Task: estimate the r2SCAN+rVV10 result for Al/Gd co-doped Hf<sub>0.5</sub>Zr<sub>0.5</sub>O<sub>2</sub> (3.12/3.12 cat.%, antipolar o-phase, Pbca) with 1.56% of its O sites vacant for charge balance (stress-free, Hf<sub>15</sub>Zr<sub>15</sub>AlGdO<sub>63</sub> SQS supercell, one configuration).
Answer: ECN of Gd 6.9, d<sub>mean</sub>(Gd), bond length 2.303 Å, ECN of O 3.4 and d<sub>mean</sub>(O), bond length 2.129 Å